Calculated properties

When the (110) surface of sphalerite (zinc monosulfide) (17.1 Å film) is calculated with PET-MAD-S 1.6 (machine-learned potential), the E_surf is 0.54 J m-2.

As measured, Fe (δ, Im-3m) has a mean surface energy of 2.08 J/m² (solid at melting point). When the (001) α-elemental iron surface (4.3 Å film) is calculated with PBEsol (remark: doubtful: it includes the strain energy of another functional's geometry), the E_surf is 3.24 J m-2.

When the (100) hafnium zirconate surface [No. 119] (6.0 Å film) is calculated with optB88-vdW (remark: doubtful: it includes the strain energy of another functional's geometry), the E_surf is 1.21 J m-2.

When the (101) SrCaF4 surface [No. 123] (12.9 Å film) is calculated with PET-MAD-S 1.6+D3(BJ) (machine-learned potential), the E_surf is 0.56 J m-2.

We ran MS2 on the (100) gallium bismide surface [No. 129] (9.3 Å film) (remark: doubtful: it includes the strain energy of another functional's geometry) and found that its E_surf is 0.53 J m-2.

We ran PBE on the (100) GeSc2Te4 surface [No. 119] (5.9 Å film) and found that its E_surf is 0.15 J m-2.

We ran PBE on the (010) surface of LiAg3Br4 [C2/m] (10.2 Å film) and found that its E_surf is 0.20 J m-2.

We ran WC on the (001) rock-salt yttrium monoarsenide surface [No. 225] (11.5 Å film) (remark: doubtful: it includes the strain energy of another functional's geometry) and found that its E_surf is 0.80 J m-2.